Simulation summary

A two-dimensional crystal of HfS4Zr in #10 (1 monolayer) was studied in HSE06@PBE, where its CBM depth below vacuum equals 4.87 eV.

Within DFT-PBEsol, PRu2Sb(100) surface in #31 (7.9-Å-thick slab) is found to have a work function φ of 4.79 eV.

Au2CdGe2Na in #44 was studied in DFT-PBEsol, where its density of states within about 0.2 eV of the Fermi energy equals 0.250 states/eV per atom, its Hill-averaged shear modulus G_H equals 20.82 GPa and its VRH-averaged elastic modulus E equals 56.98 GPa.

A silicon-for-phosphorus substitution in AsLi2PZn2 in #160 (+1.2% (0001) biaxial strain ({111} of the parent cubic lattice), 1 out of 4 replaced) was studied in DFT-PBE, where its energy of substitution equals 1.63 eV.